Calculated properties

interstitial B at the Σ3 (112)[11̄0] symmetric tilt grain boundary in CsCl-type RuAl, segregant areal density 1.15 nm^-2 by PBEsol (remark: not checked against measurements) → segregation energy at the most favourable site relative to the corresponding bulk RuAl site, negative if bound -1.36 eV